Computed values

- InHf$_2$N$_2$ (No. 10): r²SCAN+D3(BJ) bulk modulus 88 GPa
- Pb$_3$Ge$_{11}$ (No. 160): GGA-PBEsol bulk modulus 53 GPa
- Ba2CaTe3 (P-3m1): SevenNet-l3i5 (machine-learned potential) bulk modulus 30 GPa
- scandium sesquisulfide (No. 12): r²SCAN bulk modulus 62 GPa
- CdZnMg$_2$Se$_4$ (No. 8): GGA-PBEsol bulk modulus 52 GPa
- Mo$_5$Ti$_3$ (No. 38): PET-OMat-S (machine-learned potential) bulk modulus 181 GPa
- GaAlAsSb (R3m): GGA-PBEsol bulk modulus 60 GPa
- MoW$_4$Ta$_2$ (No. 166): PET-MAD-S 1.6 (machine-learned potential) bulk modulus 202 GPa
- InAlO3 (R-3): r²SCAN bulk modulus 211 GPa
- ZnPtBa$_2$N (No. 123): GGA-PBEsol bulk modulus 60 GPa
- MgBaSb (No. 139): GGA-PBEsol bulk modulus 35 GPa
- AgCo$_2$MnN (No. 123): PET-OMat-S (machine-learned potential) bulk modulus 154 GPa
- CdTlFI$_2$ (No. 11): r²SCAN+rVV10 (remark: doubtful: it relaxed to a cell whose proportions differ from the given one's by over 8%) bulk modulus 11 GPa
- FeMn (No. 187): GGA-PBEsol bulk modulus 321 GPa
- Ca2NiP (Amm2): SevenNet-0 (machine-learned potential) bulk modulus 53 GPa
- BiHgOS (No. 5): MACE-MPA-0 (machine-learned potential) bulk modulus 27 GPa
- WNb$_5$ (No. 12): GGA-PBEsol bulk modulus 200 GPa
- PtV$_3$Hf$_2$ (No. 166): GGA-PBEsol bulk modulus 192 GPa
- ScY$_5$Se$_3$S$_3$ (No. 8): GGA-PBEsol bulk modulus 93 GPa
- magnesium boron nitride (No. 123): optB88-vdW bulk modulus 111 GPa
- Be2HgZnS4 (Cm, No. 8): GGA-PBEsol bulk modulus 78 GPa
- Ni$_2$Sc$_2$Si (No. 71): PET-OMat-S (machine-learned potential) bulk modulus 118 GPa
- CdLiKS$_2$ (No. 156): GGA-PBEsol bulk modulus 36 GPa
- PtCd$_2$BaSi (No. 107): PET-OMAD-S (machine-learned potential) bulk modulus 66 GPa
- IrTi$_5$ (No. 65): PET-OMat-S (machine-learned potential) bulk modulus 131 GPa
- Ga$_3$Sc$_4$N$_7$ (No. 160): GGA-PBEsol bulk modulus 217 GPa
- BaAu2SnSe4 (I222): GGA-PBEsol bulk modulus 30 GPa
- TiRh7 (Fm-3m): PET-MAD-S 1.6 (machine-learned potential) bulk modulus 232 GPa
- Al$_2$CuNiCo (No. 156): PET-OMat-S (machine-learned potential) bulk modulus 136 GPa
- Zn$_2$CdSeTe$_2$ (No. 3): GGA-PBEsol bulk modulus 57 GPa
- AgPd$_2$Sc$_3$ (No. 123): MACE-MPA-0 (machine-learned potential) bulk modulus 85 GPa
- Rb$_6$Fr$_2$TeSe$_3$ (No. 42): PET-MAD-S 1.6 (machine-learned potential) bulk modulus 14 GPa